r2SCAN with HSE06's shift predicts that amorphous Ge30Sb28Te29S13 (remark: a learned potential made the glass) has a RI at 1550 nm of 4.896.
r2SCAN with HSE06's shift gives amorphous Si62Sr38 oxynitride with 19% N (remark: a learned potential made the glass) a computed Tauc bandgap E_g of 5.42 eV and a RI at 633 nm of 1.695.
r2SCAN with HSE06's shift predicts that amorphous Ge32Se58S10 (at.%) (remark: a learned potential made the glass) has a RI at 1550 nm of 2.384.
r2SCAN with HSE06's shift predicts that amorphous Ge19Si11As29Se41 (at.%) (remark: a learned potential made the glass) has a RI at 1550 nm of 2.992.